{"formula": "K2Cd3Te4", "sg": "Pnma, No. 62", "xc": "HSE06, with r²SCAN's spin-orbit correction", "calculated energy gap of the photodiode's absorbing layer [eV]": 2.14}
{"formula": "hafnium disulfide (HfS2)", "sg": "P-3m1, No. 164", "case": "wavelength: 193, thickness: 2000, diameter: 80, bias: 5, gap: HSE06, bands: semilocal", "xc": "HSE06, with r²SCAN's spin-orbit correction", "calculated energy gap of the photodiode's absorbing layer [eV]": 2.04}